DFT results

With r2SCAN, we obtain for the (101) surface of CuAl2-type Zr2Fe (8.3 Å slab) a work function of 3.73 eV. Calculations on a two-dimensional (2D) nanosheet of MnPTe3 with r2SCAN yield a work function of 4.75 eV. Calculations on the (100) surface of orthorhombic VWN2 (space group No. 44) (5.7 Å slab) with r2SCAN yield a work function of 4.59 eV. In the lab, Fe (γ) shows a work function of 4.68 eV (relatively uncertain, photoemission). With LDA, we obtain for the (0001) surface of hcp Fe (space group P63/mmc) (7.6 Å film) (remark: doubtful) a work function of 5.54 eV. With PBE, we obtain for the (100) surface of tetragonal Cu3Se2 (space group No. 113) (12.5 Å slab) a work function of 5.27 eV. Calculations on a (11-20)-oriented film of HfAl (ca. 8 Å thick, outermost aluminum exchanged for lutetium) with PBEsol yield a work function of 3.19 eV. Calculations on the (010) surface of V2NbTa2C5 (space group Immm) (8.8 Å film) with PBE yield a work function of 3.81 eV. Calculations on the (10-10) surface of 1T-lithium titanium disulfide (11.7 Å slab) with PBE yield a work function of 4.56 eV. With PBE, we obtain for a (010)-oriented film of titanium disilicide (ca. 10 Å thick, outermost silicon exchanged for aluminum) a work function of 4.42 eV. Calculations on the (110) surface of MoPAs (space group Cmc21) (12.4 Å film) with PBEsol yield a work function of 5.00 eV. With LDA, we obtain for the (11-20) surface of rhombohedral Ni2AuAlSb2 (space group No. 160) (8.3 Å slab) a work function of 4.77 eV. With PBE, we obtain for the (001) surface of Hf2TiC3 (space group Immm) (4.8 Å film) a work function of 3.45 eV. Calculations on a (0001)-oriented film of indium (ca. 14 Å thick, outermost indium exchanged for bismuth) with LDA yield a work function of 4.42 eV. With LDA, we obtain for a two-dimensional (2D) nanosheet of orthorhombic ordered W0.5Mo0.5O3 (space group No. 38) (2L) (remark: doubtful) a work function of 8.85 eV. Calculations on the (001) surface of orthorhombic Hf3Co2Ge3 (space group No. 63) (13.2 Å slab) with PBEsol yield a work function of 4.53 eV. Calculations on the (100) surface of PtPdSi2 (space group Pmn21) (7.1 Å film) with vdW-DF-cx yield a work function of 4.70 eV.